Computed values

* rhombohedral yttrium oxyfluoride, substitutional phosphorus on the yttrium site: r²SCAN shortest P–O separation, defect charge -2 1.74 angstrom, displacement of P from the lattice site in charge state -2 1.00 angstrom